{"formula": "ordered ZnS0.5Se0.5", "sg": "#156", "case": "+1.5% biaxial strain parallel to (0001)", "xc": "PET-OMat-S (machine-learned potential)", "V/N [Å3/atom]": 22.4}
{"formula": "Gd2Ge6Sn", "sg": "#12", "xc": "PBE+U", "largest single-site spin moment (m_max) [μB]": 6.930}
{"formula": "BaMnSb2", "sg": "#139", "case": "+1.5% [110] uniaxial strain, lateral dimensions fixed", "xc": "MACE-MPA-0 (machine-learned potential)", "strain energy [meV atom⁻¹]": 1.371, "uniaxial normal stress (compression negative) [GPa]": 0.931}
{"formula": "Ta10Ge3Si3", "sg": "Fmm2", "case": "+1% uniaxial strain along [100]", "xc": "PBE", "calculated bandgap [eV]": 0.00}
{"formula": "CdHg4SeTe4", "sg": "#166", "xc": "r2SCAN", "ΔHf [eV atom⁻¹]": -0.12}
{"formula": "AlAs2CuSn", "sg": "#47", "xc": "LDA", "remark": "doubtful", "V/N [Å3/atom]": 22.0}
{"formula": "F3Fe", "sg": "#221", "case": "(001) biaxial strain, ε∥ = +1.6%, ε⊥ = 0", "xc": "r2SCAN", "magnetic moment [Bohr magnetons per atom]": 1.25}
{"formula": "Hf2NiRuSi2", "sg": "#166", "case": "pressure: 3 GPa", "xc": "LDA", "V/N [Å3/atom]": 16.3}
{"formula": "CdMg3S2Se2", "sg": "#35", "xc": "r²SCAN+D3(BJ)", "ΔHf [eV atom⁻¹]": -1.37}
{"formula": "GaAlN2", "sg": "Cm", "xc": "PBE0@PBE", "calculated bandgap [eV]": 5.01}
{"formula": "CoGe", "sg": "#194", "xc": "PW91", "remark": "doubtful: it includes the strain energy of another functional's geometry", "energy relative to the C2/m phase [meV atom⁻¹]": 436.4}
{"formula": "CuO6Pb2Te", "sg": "#225", "xc": "PBEsol", "V/N [Å3/atom]": 12.5}
{"formula": "Ag3I4Na", "sg": "#215", "case": "-0.75% biaxial strain parallel to (001)", "xc": "PBEsol", "hole effective mass (harmonic mean over directions) [m_0]": 0.521, "strain energy [meV atom⁻¹]": 0.197, "average in-plane stress (tensile positive) [GPa]": -0.103}
{"formula": "AuInSe2", "sg": "#156", "xc": "optB88-vdW", "V/N [Å3/atom]": 29.1}
{"formula": "CsI6Pb2Rb", "sg": "#123", "xc": "PBEsol", "lowest zone-centre optic mode frequency (negative when imaginary) [cm^-1]": -30.28}
{"formula": "Cs2H6InTi", "sg": "#225", "xc": "MACE-MPA-0 (machine-learned potential)", "polycrystalline longitudinal sound velocity [km s⁻¹]": 3.458, "vt (polycrystal) [km s⁻¹]": 2.139, "Debye temperature derived from elastic moduli [K]": 265.4}
{"formula": "CoNiPt", "sg": "#156", "xc": "EAM (force field)", "remark": "without LO-TO splitting", "highest phonon wavenumber at q = 0 (without LO–TO splitting) [cm^-1]": 278}
{"formula": "tetragonal O3PbTi", "sg": "#99", "case": "-3.6% biaxial strain parallel to (110)", "xc": "r2SCAN", "hole effective mass (harmonic mean over directions) [m_0]": 0.482, "strain energy [meV atom⁻¹]": 22.33, "average in-plane stress (tensile positive) [GPa]": -7.960}
{"formula": "wurtzite InP", "sg": "P63mc", "experiment": "InP (F-43m): shear modulus 33 GPa; InP (zincblende, F-43m): Young's modulus 93.8 GPa (isotropic polycrystal average)", "xc": "PBE", "arithmetic mean of the Voigt and Reuss shear moduli [GPa]": 31.34, "Young's modulus E in the Hill approximation [GPa]": 80.18, "second-order elastic constant C11 [GPa]": 105.9, "second-order elastic constant C12 [GPa]": 43.19, "second-order elastic constant C13 [GPa]": 31.40}
{"formula": "Si11Sn", "sg": "#146", "xc": "GFN1-xTB (tight binding)", "B0 [GPa]": 83}
{"formula": "KMgAs", "sg": "P4/nmm", "xc": "RPBE", "second-order elastic constant C33 [GPa]": 30.63, "second-order elastic constant C44 [GPa]": 13.23, "Voigt-Reuss-Hill Poisson ratio ν_VRH": 0.207, "polycrystalline longitudinal sound velocity [km s⁻¹]": 4.141, "vt (polycrystal) [km s⁻¹]": 2.517, "Debye temperature derived from elastic moduli [K]": 270.1}
{"formula": "ordered Si0.125Ge0.875", "sg": "#25", "xc": "r2SCAN", "ΔHf [eV atom⁻¹]": 0.00}
{"formula": "C3PbSi2", "sg": "#119", "xc": "PBEsol", "lowest zone-centre optic mode frequency (negative when imaginary) [cm^-1]": 141.4}
{"formula": "NbSSe", "case": "freestanding sheet", "xc": "r2SCAN", "DOS near EF (about ±0.2 eV) [states/eV per atom]": 0.866}
{"formula": "B4InSb5", "sg": "#160", "xc": "MACE-MPA-0 (machine-learned potential)", "V/N [Å3/atom]": 21.2}
{"formula": "ordered Mg0.75Cd0.25O", "sg": "#221", "case": "-2% biaxial strain parallel to (001)", "xc": "PBEsol", "low-frequency dielectric constant": 21.1}
{"formula": "Al2GaInN4", "sg": "#82", "case": "-2.4% strain applied along the [100] axis", "xc": "LDA", "remark": "without LO-TO splitting", "highest phonon wavenumber at q = 0 (without LO–TO splitting) [cm^-1]": 726}
{"formula": "ordered VS0.5Se1.5", "sg": "#156", "xc": "HSE06", "magnetic moment [Bohr magnetons per atom]": 0.33}
{"formula": "GeS", "sg": "#160", "xc": "LDA", "lowest zone-centre optic mode frequency (negative when imaginary) [cm^-1]": 75.19}
{"formula": "Cl2Mg", "sg": "#136", "case": "+2% biaxial strain parallel to (001)", "experiment": "unstrained Cl2Mg (R-3m): refractive index 1.59 (298 K)", "xc": "PBE", "lowest zone-centre optic mode frequency (negative when imaginary) [cm^-1]": 38.45, "relative permittivity εr (electronic contribution, averaged over directions)": 2.935, "long-wavelength index of refraction (isotropic average)": 1.713, "birefringence n∥ − n⊥ relative to the optic axis": 0.012}
{"formula": "Be3HgS2Te2", "sg": "R3m", "xc": "MACE-MPA-0 (machine-learned potential)", "lowest zone-centre optic mode frequency (negative when imaginary) [cm^-1]": 34.04}
{"formula": "C2VZr", "sg": "#166", "xc": "PBEsol", "remark": "without LO-TO splitting", "highest phonon wavenumber at q = 0 (without LO–TO splitting) [cm^-1]": 692}